diamond-cubic germanium, Au on a lattice site
functional: DD-RSH-CAM
d_min(Au–Ge), q = +1: 2.44 angstrom
Δr(Au) from the lattice site, q = +1: 0.14 angstrom
d_min(Au–Ge), q = 0: 2.43 angstrom
Δr(Au) from the lattice site, q = 0: 0.10 angstrom
d_min(Au–Ge), q = -1: 2.42 angstrom
Δr(Au) from the lattice site, q = -1: 0.03 angstrom